First-principles data

1. amorphous Mo45N30O25, melt-quenched: PBEsol (remark: a learned potential made the glass) representative O-to-nearest-O distance 2.59 Å, typical O→N NN distance 2.64 Å, typical O→Mo NN distance 2.00 Å, representative N-to-nearest-N distance 2.75 Å, typical N→Mo NN distance 1.98 Å, representative Mo-to-nearest-Mo distance 2.63 Å